First-principles data

Crystal	System	Method	Remark	Result
a-InGaZnO4 (cooling rate 3 K/ps)	Ga atom (bonded to 4 O; 3.63 Å from the defect) at interstitial H (charge -1; as H on metal; nearest metals Zn at 1.6 Å, In at 1.8 Å, In at 3.4 Å, In at 3.4 Å and Zn at 3.4 Å)	r²SCAN	such values missed their lab check; a learned potential made the glass; usually not the lowest form at this charge; includes a lasting rearrangement of the glass	gallium-71 quadrupolar coupling C_Q 22.7 MHz; η (EFG) 0.33
amorphous In-Ga-Zn oxide (In:Ga:Zn = 4:2:3)	Ga atom (bonded to 4 O; 2.67 Å from the defect) at interstitial H (charge -1; as H on metal; nearest metals In at 1.8 Å, Ga at 2.3 Å, Ga at 2.7 Å, Zn at 2.8 Å and Zn at 3.0 Å)	HSE06 on r²SCAN geometries	such values missed their lab check; a learned potential made the glass; usually not the lowest form at this charge	gallium-71 quadrupolar coupling C_Q -12.1 MHz
amorphous indium gallium zinc oxide with an atomic ratio of In:Ga:Zn = 1:3:6	Ga atom (bonded to 4 O at 1.80 to 1.87 Å) (the highest in coupling of 4 such), defect-free, melt-quenched sample 3	r²SCAN	such values missed their lab check; a learned potential made the glass	gallium-71 quadrupolar coupling C_Q 19.4 MHz; η (EFG) 0.16
amorphous indium gallium zinc oxide with an atomic ratio of In:Ga:Zn = 1:3:2	Ga atom (bonded to 4 O; 3.62 Å from the defect) at interstitial H (charge +1; as a hydroxyl; nearest metals Ga at 2.3 Å, Zn at 2.7 Å, In at 2.7 Å, Ga at 2.9 Å and In at 2.9 Å)	HSE06 on r²SCAN geometries	such values missed their lab check; a learned potential made the glass; the sign means little, as η is near 1	gallium-71 quadrupolar coupling C_Q 15.0 MHz